Task: estimate the GGA-PBEsol result for BaSrCa2Sb2O (I4mm).
Answer: Debye temperature from elastic constants 269.5 K